Calculated properties

rhodium(III) iodide (space group C2/m, #12) was studied in r2SCAN+rVV10, where its pressure coefficient of the band gap dE_g/dP equals -44.3 meV/GPa, its calculated V(dE_g/dV) equals 0.88 eV, its calculated change in the smallest direct energy gap per unit volumetric strain equals 2.55 eV and its bulk modulus (K) equals 19.9 GPa.
Within r2SCAN+rVV10, AgHgI2 (space group P-1) is found to have a pressure coefficient of the band gap dE_g/dP of -119 meV/GPa, a calculated V(dE_g/dV) of 1.85 eV, a calculated change in the smallest direct energy gap per unit volumetric strain of 1.28 eV and a bulk modulus (K) of 15.5 GPa.
C₁₆H₂₃NO₈ (space group P1, #1) was studied in r2SCAN+rVV10, where its pressure coefficient of the band gap dE_g/dP equals -81.6 meV/GPa, its calculated V(dE_g/dV) equals 0.94 eV, its calculated change in the smallest direct energy gap per unit volumetric strain equals 0.97 eV and its bulk modulus (K) equals 11.5 GPa.
Gd₃ONSe₂ (space group C2/m, #12) was studied in DFT (r2SCAN), where its pressure coefficient of the band gap dE_g/dP equals -26.8 meV/GPa, its calculated V(dE_g/dV) equals 1.85 eV, its calculated change in the smallest direct energy gap per unit volumetric strain equals 2.01 eV, its logarithmic volume derivative of the magnetic moment equals 0.02 and its bulk modulus (K) equals 69.1 GPa.
Within DFT (r2SCAN), orthorhombic perovskite yttrium scandate is found to have a pressure coefficient of the band gap dE_g/dP of 9.5 meV/GPa, a calculated V(dE_g/dV) of -1.66 eV, a calculated change in the smallest direct energy gap per unit volumetric strain of -1.66 eV and a bulk modulus (K) of 176 GPa.
Li4PbMnO6 (space group C2) was studied in r2SCAN+U, where its pressure coefficient of the band gap dE_g/dP equals 10.9 meV/GPa, its calculated V(dE_g/dV) equals -0.99 eV, its calculated change in the smallest direct energy gap per unit volumetric strain equals -1.05 eV, its logarithmic volume derivative of the magnetic moment equals 0.19 and its bulk modulus (K) equals 90.7 GPa.
Within r2SCAN+U, Na₃Fe₂(PO₄)₃ (space group C2/c, #15) is found to have a pressure coefficient of the band gap dE_g/dP of 34.9 meV/GPa, a calculated V(dE_g/dV) of -3.64 eV, a calculated change in the smallest direct energy gap per unit volumetric strain of -3.63 eV, a logarithmic volume derivative of the magnetic moment of 0.01 and a bulk modulus (K) of 104 GPa.
Within r2SCAN+rVV10, C₁₄H₆Ag₂N₂NiO₁₀ (space group P-1, #2) is found to have a pressure coefficient of the band gap dE_g/dP of -110 meV/GPa, a calculated V(dE_g/dV) of 2.94 eV, a calculated change in the smallest direct energy gap per unit volumetric strain of 2.07 eV, a logarithmic volume derivative of the magnetic moment of 0.02 and a bulk modulus (K) of 26.7 GPa.
Within DFT (r2SCAN), KLiTiO3 (space group Cmcm) is found to have a pressure coefficient of the band gap dE_g/dP of 0.6 meV/GPa, a calculated V(dE_g/dV) of -0.05 eV, a calculated change in the smallest direct energy gap per unit volumetric strain of 0.07 eV and a bulk modulus (K) of 73.9 GPa.
Within DFT (r2SCAN), SrRuF₆ (space group R-3m, #166) is found to have a pressure coefficient of the band gap dE_g/dP of -4.5 meV/GPa, a calculated V(dE_g/dV) of 0.30 eV, a calculated change in the smallest direct energy gap per unit volumetric strain of 0.29 eV, a logarithmic volume derivative of the magnetic moment of 0.04 and a bulk modulus (K) of 66.4 GPa.
Within DFT (r2SCAN), SrBiSbO₆ (space group P-31c, #163) is found to have a pressure coefficient of the band gap dE_g/dP of 35.5 meV/GPa, a calculated V(dE_g/dV) of -2.87 eV, a calculated change in the smallest direct energy gap per unit volumetric strain of -3.17 eV and a bulk modulus (K) of 80.9 GPa.
CrSn₂F₆ (space group P-1, #2) was studied in r2SCAN+U+rVV10, where its pressure coefficient of the band gap dE_g/dP equals -153 meV/GPa, its calculated V(dE_g/dV) equals 3.56 eV, its calculated change in the smallest direct energy gap per unit volumetric strain equals 3.37 eV, its logarithmic volume derivative of the magnetic moment equals 0.03 and its bulk modulus (K) equals 23.3 GPa.